When an In atom (bonded to 6 O; to 5 O without the defect; 2.68 Å from the defect) at interstitial H (charge -1; as a hydroxyl; nearest metals Zn at 2.4 Å, In at 2.5 Å, Zn at 2.6 Å, In at 2.7 Å and Zn at 2.7 Å) in amorphous In-Zn mixed oxide with a molar In-to-Zn ratio of 1:2 is calculated with LAK on r2SCAN geometries (remark: such values missed their lab check, which had only other elements; a learned potential made the glass; it may ionize in a larger cell; metals trap two of the electrons, and in HSE06 such forms are almost never as stable as charge +1), the C_Q(¹¹⁵In) is 207 MHz.

We ran r2SCAN+rVV10 on rescaled r2SCAN geometries on N migration by the interstitial mechanism in CoSi in P213 (remark: not checked against measurements) and found that its migration barrier for 3D diffusion without ZPE correction is 1.06 eV and its migration energy Em for three-dimensional diffusion including r2SCAN ZPE is 1.00 eV.

When the vacancy next to substitutional magnesium (v(C)–Mg(C)) in cubic diamond (C) (net spin 3 μB at charge -1 and 2 μB at charge -2) is calculated with HSE06 hybrid DFT (remark: the spin is unsure), the (-2/-1) CTL above the VBM is 3.08 eV and the (-2/-1) CTL below the CBM is 2.22 eV.

We ran HSE06 on r2SCAN geometries on cubic BN (F-43m) with S on 3.12% of the N sites (2.7×10²¹ cm⁻³) (periodic array of neutral dopants, at the undoped r2SCAN lattice, no spin-orbit coupling) (remark: not checked against measurements) and found that its band velocity at EF normalised to the undoped value after correction for band folding by the dopant array is 0.99, its unfolded spectral weight at the Fermi wave vector kF is 96 %, its S-projected weight of the band at EF is 7.7 % and its projected weight of the undoped band on the atom to be replaced, at the Fermi surface is 1.3 %.

When a mercury substitutional on titanium (Hg(Ti)) in rutile TiO2 in P4_2/mnm, tetragonal (net spin 0 μB at charge 0 and 1 μB at charge -1, in a metastable form at charge 0) is calculated with HISS + one-dimensional multiphonon theory with HSE06 coupling (remark: one charge is never the lowest (negative U); depends on the cell's size; the host also self-traps holes; other routes probably dominate; such values missed their lab check badly, and real capture can be far faster), the direct non-radiative multiphonon capture cross-section for holes at 300 K, defect initially in charge state -1 is 2e-18 cm².

We ran ωB97M-V//ωB97X-D3(BJ) on IrCl(CO)3 + HI → IrI(CO)3 + HCl (gas-phase protonolysis) (remark: this method missed its lab check on activation energies) and found that its enthalpy barrier at 298 K with respect to the free reactants on the singlet potential energy surface is 23.8 kJ/mol.

We ran HSE06 hybrid DFT on a scandium substitutional on hafnium (Sc(Hf)) in monoclinic HfO2 in P2_1/c, monoclinic (charge +1, spin 1, about C1 symmetry, nucleus: O with 2 Hf at 2.16 to 2.27 Å and 1 Sc at 2.19 Å, 2.72 Å from the atom with the most spin) (remark: a lower, rearranged state exists) and found that its atomic p spin population ρp (PAW sphere) is 0.656 electrons.

We ran DD-r2SCAN on interstitial hydrogen next to a tungsten substitutional on hafnium (H(i)–W(Hf)) in HfZrO4 in Pc, monoclinic (net spin 2 μB at charge -1 and 1 μB at charge -2, in a metastable form at charge -2) (remark: such barriers missed their lab check, and real ones can be far lower) and found that its classical electron capture barrier at charge -1 from the configuration coordinate diagram is 0.00 eV and its Marcus electron-capture barrier, q = -1 is 0.00 eV.

When Cu on Ge's site at the 90° Shockley partial in Ge in Fd-3m (Burgers vector 1/6⟨112⟩, line along ⟨110⟩, glide plane (111), core structure: glide set, with the single-period reconstruction, one defect per 16.1 Å of line) is calculated with r2SCAN meta-GGA (remark: this method missed its lab check in Si; the clean core has a lower form, which was corrected for), the Eb to the dislocation (Eb > 0 attractive), EF at midgap, q_core = -1, q_bulk = -2 is 1.16 eV and the defect–dislocation interaction energy at defect charge q = -1, with attraction counted as positive is 1.08 eV.

When the reaction SiH2I2* → SiH2I* + I* on Si-terminated CoSi2(111) precovered with 5.4 Co per nm² (1.12 nm² cell) is calculated with r2SCAN+rVV10//rev-vdW-DF2 (remark: the same calculation in rev-vdW-DF2 missed its lab check on clean surfaces' barriers; the saddle has no imaginary mode on a rigid slab; may include the slab's own magnetism; the barrier may be too low, as DFT didn't follow the whole path; an earlier saddle may be higher), the transition-state energy referenced to the vapour-phase reactant is -2.57 eV.

We ran RPBE on an ordered substitutional alloy with As occupying 1/8 of the P sites in InP in F-43m, cubic (neutral In8P7As cell of symmetry F-43m, in shear on (111) along [11-2], other stresses relaxed) and found that its true (Cauchy) shear stress when sheared by 42% is 4.07 GPa.

When the reaction Ru(EtCp)2* → Ru(cyclo[C(CHCH3)CHCHCHCH])(EtCp)* + H* on Al-terminated RuAl(100) precovered with 22.3 Ru per nm² (1.61 nm² cell) is calculated with harmonic transition-state theory on optB88-vdW//rev-vdW-DF2 (remark: the same calculation in rev-vdW-DF2 missed its lab check on clean surfaces' barriers; an adsorbate's ring lies on the surface, and has nearly left its metal; it may split as it lands; the search may have missed a lower arrangement of the layer; may be too fast, as any rise to the separated fragments isn't counted), the log10(k1/s⁻¹), forward step, T = 200 °C is 12.5, the log10(k1/s⁻¹), forward step, T = 300 °C is 12.6 and the log10(k1/s⁻¹), forward step, T = 400 °C is 12.7.

We ran harmonic transition-state theory on optB88-vdW//rev-vdW-DF2 on CH3CH2I* dissociation to C2H5* + I* on CH2CHCH2/Ru(0001) with 2.9 CH2CHCH2 species/nm² (1.02 nm² cell) (remark: the same calculation in rev-vdW-DF2 missed its lab check on clean surfaces' barriers; the program warned about an electronic state; any barrier to entering the layer is left out) and found that its log10 of the probability of reaction per impinging gas molecule at 300 °C, provided the layer does not block it is 0.0.

We ran HSE06 hybrid DFT on amorphous indium zinc oxide (In:Zn = 1:3 in atomic ratio) with interstitial oxygen (at a site where it rests at charge 0 as a peroxide ion, with O bonded to Zn at 1.98 Å, Zn at 2.04 Å, Zn at 2.42 Å, and O bonded to Zn at 1.98 Å, Zn at 2.04 Å, Fermi level at the conduction band minimum, against ½O2) (remark: a learned potential made the glass; not checked against measurements, and a related check on crystals missed; one site in one model; includes a lasting rearrangement of the glass) and found that its E_f (q = -2) is -0.41 eV.

When a surface Cu atom (bonded to 9 Cu, and to Ta of the adsorbate; 0.1 Å below the adsorbate-free surface's top heavy atom) beside the adsorbed product of the step TaCl5 → TaCl4* + Cl* on bare Cu(111) (coverage 1.14 per nm²) is calculated with r2SCAN ΔSCF on r2SCAN+rVV10 geometries (remark: its lab check passed, but had no case like this; the product may have lower forms), the Cu 2p3/2 core-level binding energy relative to EF (calibrated against one experimental peak) is 933.22 eV, the Cu 2p3/2 core-level shift with respect to the substrate line is 0.42 eV, the ΔBE_initial(Cu 2p3/2) vs. substrate peak is 0.85 eV and the final-state contribution to the Cu 2p3/2 core-level shift relative to the substrate peak is -0.43 eV.

When the reaction Ir(CH2CHCH2)3* → Ir(CH2CHCH2)2(CH2CHCH)* + H* on Ir(211) precovered with 7.7 CO per nm² (1.82 nm² cell) is calculated with r2SCAN+rVV10//rev-vdW-DF2 (remark: the same calculation in rev-vdW-DF2 missed its lab check on clean surfaces' barriers), the activation barrier relative to the adsorbed reactant is 0.75 eV and the transition-state destabilization relative to the clean surface, both energies referenced to the gas (positive = less stable) is 3.79 eV.